{"compound": "Sn2TiHfS4Se4", "space_group": "P1", "method": "vdW-DF-cx", "remark": "doubtful: it includes the strain energy of another functional's geometry", "alloy formation enthalpy from the Cm parent compounds TiSnS2Se2 and HfSnS2Se2 [meV/atom]": 2.758}